Simulation summary

Task: estimate the CCSD(T)//PBE0-D3(BJ) result for the gas-phase reaction Sn(NCO)4 → Sn(NCO)3 + NCO (remark: not checked against measurements).
Answer: bond dissociation enthalpy at 298 K 354.4 kJ/mol

Q: What does ωB97M(2)//PBE0-D3(BJ) give for the gas-phase reaction W(NEtMe)5 → W(NEtMe)4 + NEtMe (remark: not checked against measurements)?
A: The bond dissociation enthalpy at 298 K is 194.1 kJ/mol.

Q: What does CCSD(T)//PBE0-D3(BJ) give for the gas-phase reaction Mo(CO)5 → Mo(CO)4 + CO?
A: The bond dissociation enthalpy at 298 K is 149.6 kJ/mol.

Task: estimate the r2SCAN-D4//PBE0-D3(BJ) result for the gas-phase reaction SnMe(NMe2)3 → Sn(NMe2)3 + Me.
Answer: bond dissociation enthalpy at 298 K 211.7 kJ/mol

Task: estimate the ωB97M-V//PBE0-D3(BJ) result for the gas-phase reaction La(SiH3)Cl2 → LaCl2 + SiH3 (remark: not checked against measurements).
Answer: bond dissociation enthalpy at 298 K 240.5 kJ/mol, Gibbs energy of reaction at 298 K and 1 bar 200 kJ/mol, Gibbs energy of reaction at 500 K and 1 bar 171 kJ/mol and Gibbs energy of reaction at 700 K and 1 bar 142 kJ/mol

Q: What does PBE0-D3(BJ) give for the gas-phase reaction MgCp2(SMe2) → MgCp2 + Me2S (remark: not checked against measurements)?
A: The bond dissociation enthalpy at 298 K is 17.1 kJ/mol and the reaction entropy at 298 K and 1 bar is 146 J/(mol K).

Q: What does PBE0-D3(BJ) give for the gas-phase reaction NbCl4(NHtBu) → NbCl4 + NHtBu (remark: not checked against measurements)?
A: The bond dissociation enthalpy at 298 K is 251.9 kJ/mol and the reaction entropy at 298 K and 1 bar is 194 J/(mol K).

Task: estimate the CCSD(T)//PBE0-D3(BJ) result for the gas-phase reaction CHF3 → CF3 + H.
Answer: bond dissociation enthalpy at 298 K 446.9 kJ/mol

Task: estimate the r2SCAN-D4//PBE0-D3(BJ) result for the gas-phase reaction BiMe2(NiPr2) → BiMe2 + NiPr2 (remark: not checked against measurements).
Answer: bond dissociation enthalpy at 298 K 149.9 kJ/mol

Q: What does CCSD(T)//PBE0-D3(BJ) give for the gas-phase reaction MoO2Cl2(NH2Me) → MoO2Cl2 + MeNH2?
A: The bond dissociation enthalpy at 298 K is 90.6 kJ/mol.

Task: estimate the CCSD(T)//PBE0-D3(BJ) result for the gas-phase reaction Mg(iBu)Cl → MgCl + iBu (remark: not checked against measurements).
Answer: bond dissociation enthalpy at 298 K 253.0 kJ/mol

Q: What does PBE0-D3(BJ) give for the gas-phase reaction Si(NMe2)2 → Si(NMe2) + NMe2 (remark: not checked against measurements)?
A: The bond dissociation enthalpy at 298 K is 331.5 kJ/mol and the reaction entropy at 298 K and 1 bar is 189 J/(mol K).